We ran r2SCAN on TiNbPd (P-3m1) and found that its V/N is 16.1 A^3/atom.